DFT results

With HSE06 on r2SCAN+rVV10 geometries, we obtain for anatase TiO2 with 1 Be for Ti and 1 O vacancy in 16 formula units (lowest arrangement found, stress-free, space group P1) (remark: not checked against measurements) a calculated band gap of 3.85 eV.
Calculations on a SrTiO<sub>3</sub>-based perovskite alloy with 1 La on the Sr sublattice and 1 Al on the Ti sublattice per 4 formula units ((001) epilayer commensurately strained on LaNiO<sub>3</sub>, most stable atomic arrangement identified, sp. gr. P2) with DD-PBE0 on r2SCAN+rVV10 geometries (remark: not checked against measurements; for one orientation of the dopants) yield a calculated band gap of 3.61 eV.
With HSE06 on r2SCAN+rVV10 geometries, we obtain for wurtzite Al<sub>0.67</sub>Sc<sub>0.33</sub>N co-doped with Be on 2.08% of cation sites and O on 2.08% of anion sites (zero stress, single Al<sub>31</sub>Sc<sub>16</sub>BeN<sub>47</sub>O SQS, homogeneous polarization switching via the nonpolar h-BN-like phase) a calculated band gap (at the transition state) of 2.86 eV.
Calculations on α-PbO2-type TiO2 with 2 Hf for Ti in 8 formula units (one quasi-random cell, stress-free, space group Pc) with HSE06 on r2SCAN+rVV10 geometries (remark: not checked against measurements; the α-PbO2-type cell's phonons weren't tested) yield a calculated band gap of 4.49 eV.
Calculations on sphalerite-structure AlN:(Zn,Zr) with 4.17 at.% Zn and 4.17 at.% Zr relative to all cations (zero external stress, random alloy modelled by one Al<sub>44</sub>Zn<sub>2</sub>Zr<sub>2</sub>N<sub>48</sub> SQS) with r2SCAN+rVV10 (remark: the same calculation in HSE06 missed its lab check) yield a calculated band gap (counting any defect levels) of 2.48 eV.
Calculations on the P21/c monoclinic phase of ZrO<sub>2</sub> with Sn dopants occupying 3.12% of cation sites (zero external stress, random alloy modelled by one Zr<sub>31</sub>SnO<sub>64</sub> SQS) with HSE06 on r2SCAN+rVV10 geometries (remark: not checked against measurements) yield a calculated band gap (counting any defect levels) of 5.11 eV.
With HSE06 on r2SCAN+rVV10 geometries, we obtain for polar orthorhombic (Pca21) HfO2 with Zr on 25% of the cation sites, with the dopants filling adjacent cation planes in turn, normal to the polar phase's c axis (stress-free, Hf24Zr8O64 cell, lowest unconstrained path found for polarization reversal in 32 formula units) a calculated band gap (at the transition state) of 5.82 eV.
Calculations on Si:ZrO<sub>2</sub> in the antipolar Pbca phase, 6.25 cation% Si (in-plane cell vectors of the polar phase's (111) plane scaled by -2% biaxial strain, own orientation of lowest energy, one special quasi-random Zr<sub>30</sub>Si<sub>2</sub>O<sub>64</sub> cell) with r2SCAN+rVV10 (remark: not checked against measurements) yield a calculated band gap (counting any defect levels) of 4.02 eV.
Calculations on the P21/c phase of ZrO<sub>2</sub> (fully relaxed cell) with HSE06 on r2SCAN+rVV10 geometries yield a calculated band gap of 5.22 eV.
With HSE06 on r2SCAN+rVV10 geometries, we obtain for t-phase ZrO<sub>2</sub> (P42/nmc) with 12.5% Gd (cation-site basis) and 3.12% compensating O vacancies (O-site basis) (in-plane cell vectors of the polar phase's (001) plane scaled by 0% biaxial strain, own orientation of lowest energy, one special quasi-random Zr<sub>28</sub>Gd<sub>4</sub>O<sub>62</sub> cell) (remark: not checked against measurements; the tetragonal cell is distorted, and is tetragonal only on average; 4f levels left out) a calculated band gap (counting any defect levels) of 5.47 eV.
Calculations on silicon-doped wurtzite Al<sub>0.67</sub>Sc<sub>0.33</sub>N (12.5% of the cation sites) with 4.17% compensating cation vacancies (zero external stress, random alloy modelled by one Al<sub>24</sub>Sc<sub>16</sub>Si<sub>6</sub>N<sub>48</sub> SQS) with r2SCAN+rVV10 (remark: the same calculation in HSE06 missed its lab check) yield a calculated band gap (counting any defect levels) of 2.70 eV.
With DFT (r2SCAN), we obtain for tetragonal HfO<sub>2</sub> in P42/nmc with Y at 6.25% and Si at 3.12% of the cation sites and O vacancies at 1.56% of the O sites for charge neutrality (zero external stress, random alloy modelled by one Hf<sub>29</sub>Y<sub>2</sub>SiO<sub>63</sub> SQS) (remark: not checked against measurements; the tetragonal cell has distorted in this method) a calculated band gap (counting any defect levels) of 4.85 eV.
Calculations on wurtzite Al<sub>0.67</sub>Sc<sub>0.33</sub>N with 8.33% La on the cation sublattice (zero external stress, random alloy modelled by one Al<sub>28</sub>Sc<sub>16</sub>La<sub>4</sub>N<sub>48</sub> SQS) with DFT (PBEsol) (remark: the same calculation in HSE06 missed its lab check) yield a calculated band gap (counting any defect levels) of 2.53 eV.
With DFT (PBEsol), we obtain for polar orthorhombic HfO<sub>2</sub> with C substituting for 6.25% of the cations (zero external stress, random alloy modelled by one Hf<sub>30</sub>C<sub>2</sub>O<sub>64</sub> SQS) (remark: not checked against measurements) a calculated band gap (counting any defect levels) of 3.87 eV.
With hybrid DFT (HSE06), we obtain for wurtzite-type Al<sub>0.75</sub>Sc<sub>0.25</sub>N with calcium substituted on 8.33% and zirconium on 8.33% of the cation sites (zero external stress, random alloy modelled by one Al<sub>28</sub>Sc<sub>12</sub>Zr<sub>4</sub>Ca<sub>4</sub>N<sub>48</sub> SQS) (remark: this method missed its lab check) a calculated band gap (counting any defect levels) of 3.20 eV.
Calculations on tetragonal (P42/nmc) ZrO2 with Y on 3.12% of the cation sites and Ta on 3.12% of the cation sites (stress-free, one quasi-random Zr30YTaO64 cell) with HSE06 on r2SCAN+rVV10 geometries (remark: not checked against measurements) yield a calculated band gap (counting any defect levels) of 5.58 eV.